First-principles data

compound  symmetry  case  theory  remark  result  observed
monoclinic zirconium orthogermanate (ZrGeO₄)  P2₁/c  (010) surface, 9.3 Å film  GGA-PBEsol  -  calculated energy band gap 2.9 eV  -
ZrTiSnS6  P3m1  neutral Ti vacancy, 36-atom cell, from the pure elements  PET-OMat-S (machine-learned potential)  doubtful: it includes the strain energy of another functional's geometry  formation energy 7.3 eV  -
tetragonal CoNi₃Al₂  P4mm  neutral Al-on-Ni antisite defect (AlNi) (site 1 of 3), 24-atom cell  GGA-PBEsol  -  avg. 1NN radial relaxation around the defect (+ outward, − inward) 0.055 Å; largest host-atom relaxation distance 0.138 Å  -
Sc₂PdCu₂  -  film with its surfaces parallel to the (110) planes, about 12 Å thick (on the ordered crystal's own axes), with Ag for the outermost Cu  HSE12  -  work function Φ 4.0 eV  -
hexagonal TiFeP  P-62m  S substitutional on P (SP) (next to 3 Fe and 6 Ti), 1 in 9  LDA  doubtful: it includes the strain energy of another functional's geometry  substitutional energy 0.1 eV  -
orthorhombic BaMg₅Al₂  Immm  Sr substitutional on Ba (SrBa), 12.5% Sr  r²SCAN  -  cell length a 4.577 Å; cell parameter along the b axis 8.341 Å; unit cell dimension c 10.96 Å; average of the 4 shortest interatomic distances from the doping site 3.513 Å; relative variation of the volume per atom -0.354 %  -
trigonal Ta₂Ru  P-3m1  Nb substitutional on Ta (NbTa) (next to 5 Ru and 3 Ta), 1 in 24  r²SCAN  -  substitutional energy 0.2 eV  -
monoclinic Pb₆SnSSe₆  Cm  neutral Se vacancy (VSe) (site 2 of 6), 42-atom cell, from the pure elements  PET-OMat-S (machine-learned potential)  -  formation energy 2.1 eV  -
monoclinic ZrTi₃Nb₃ (100)  P2₁/m  13.3 Å film  HSE06  -  work function Φ 3.5 eV  -
Hf2MoPt  P4/mmm  neutral Pt-on-Hf antisite, 32-atom cell, from the pure elements  vdW-DF2  doubtful: it includes the strain energy of another functional's geometry  formation energy 0.4 eV  -
tetragonal TiAgAl₂  I-4m2  -  MACE-MPA-0 (machine-learned potential)  -  second-order elastic constant C44 51.78 GPa; Poisson's ratio νH in the Hill approximation 0.309; polycrystalline longitudinal elastic wave velocity vl 5.672 km s⁻¹; transverse acoustic velocity vT in polycrystalline form 2.983 km s⁻¹; Debye temperature ΘD from the average sound velocity 392.3 K  -
β-CsBiS2  P21/c  -  DD-PBE0  -  calculated maximum gap around the Fermi energy 2.683 eV; calculated E_gap (HOMO-LUMO) 2.683 eV  band gap 1.43 eV (β, CsSbS2 type)
Ca₂ScPd₃  -  film with its surfaces parallel to the (101) planes, about 10 Å thick (on the ordered crystal's own axes)  r²SCAN  -  work function Φ 3.3 eV  -
monoclinic HfTi₂Te₂Se₄  C2/c  -  r²SCAN+D3(BJ)  -  volume 25 Å³ per atom  -
rhombohedral Pd₆AuIn₈ (0001)  R-3  11.0 Å film  r²SCAN  doubtful  near-Fermi-level density of states (DOS, window half-width ≈ 0.2 eV) 0.351 states/eV per atom  -
GeSi3  P3m1  -  r²SCAN  -  cell length a 3.868 Å; unit cell dimension c 12.78 Å  -
rhombohedral tricalcium uranate (Ca₃UO₆)  R-3  Cu substitutional on Ca (CuCa), 1 in 12  HISS  -  calculated E_gap (HOMO-LUMO) 4.442 eV; net spin magnetisation per cell 1 μ_B; largest local magnetic moment (spin contribution) 0.762 μ_B  -
hexagonal La₆Pt₄NiAuIn₆  P-62m  -  PET-OMat-S (machine-learned potential)  -  second-order elastic constant C44 39.50 GPa; largest normal-mode wavenumber at the simulation cell's Brillouin-zone center 174.0 cm⁻¹; excess enthalpy over a mechanical mixture of P-62m La₃Pt₂NiIn₃ and P-62m La₃Pt₂AuIn₃ -0.577 meV atom⁻¹; Poisson's ratio νH in the Hill approximation 0.317; polycrystalline longitudinal elastic wave velocity vl 3.540 km s⁻¹; transverse acoustic velocity vT in polycrystalline form 1.833 km s⁻¹  -
trigonal LiRhS₂  P-3m1  -  r²SCAN  -  second-order elastic constant C44 32.10 GPa; Poisson's ratio νH in the Hill approximation 0.266; polycrystalline longitudinal elastic wave velocity vl 5.378 km s⁻¹; transverse acoustic velocity vT in polycrystalline form 3.039 km s⁻¹; Debye temperature ΘD from the average sound velocity 401.8 K  -
tetragonal Cr₂Pd₉Sb  P4/mmm  neutral Sb-on-Pd antisite defect (SbPd) (site 1 of 4), 24-atom cell  r²SCAN  doubtful  net spin magnetisation per cell 14.64 μ_B  -
tetragonal Sr₂Pd₄Sn₃As  P-4m2  neutral Sn vacancy (VSn) (4-fold site), 30-atom cell, from the pure elements  PET-OMat-S (machine-learned potential)  -  formation energy 0.9 eV  -
tetragonal Mg₂CdZnSe₄ (100)  I-42m  8.9 Å film  HSE06  -  calculated minimum vertical band gap 1.216 eV  -
hexagonal magnesium boronitride (Mg₃BN₃)  P6₃/m  neutral Mg vacancy (VMg), 28-atom cell  HSE06  -  avg. 1NN radial relaxation around the defect (+ outward, − inward) 0.104 Å; largest host-atom relaxation distance 0.569 Å  -
tetragonal palladium(II) sulfide (PdS)  P4₂/mmc  (101) surface, 9.1 Å film  r²SCAN+rVV10  -  surface energy 0.9 J m-2  -